compound	symmetry	system	method	remark	result	experiment
Se	C222_1	-	GW (G₀W₀@r2SCAN)	-	computed band gap 1.6 eV	Se (hexagonal, P3121): band gap 1.74 eV (300 K, direct)
GeSiO4	Fdd2	-	r2SCAN meta-GGA	-	computed smallest direct gap 5.159 eV	-
Co3Pt8	C2/m	-	EAM (force field)	-	bulk modulus 269 GPa	-
BFe	Pnma	no spin	LDA (VWN)	-	density of states within about 0.2 eV of the Fermi level 1.324 states/eV per atom	-
Pt3AgIn2	P4/mmm	-	HSE06 hybrid DFT	doubtful: it includes the strain energy of another functional's geometry	energy of formation -0.4 eV per atom	-
Co3Ru2Si5	C2/m	-	DFT (PBEsol)	-	density of states within about 0.2 eV of the Fermi level 0.303 states/eV per atom	-
HgO2Zn	R-3m	-	r2SCAN meta-GGA	-	mean electron mass 0.35 electron masses	-
BaCeAuTe3	Cmcm	-	TASK	-	net moment 0.2 μB per atom	-
C24H56BiI9N4	P-1	+1.5% uniaxial strain along [010]	r2SCAN meta-GGA	-	hole mass (harmonic mean over directions) 2.721 m_e; energy relative to the unstrained cell 0.072 meV/atom; uniaxial stress, positive in tension 0.111 GPa	-
AuCu8	I4/mmm	-	DFT (PBEsol)	without LO-TO splitting	top optical phonon 239 cm⁻¹	-
MoGa	R-3m	-	DFT (PBEsol)	-	energy of formation 0.1 eV per atom	-
Fe5Pb	P-3m1	-	r2SCAN meta-GGA	-	energy of formation 0.2 eV per atom	-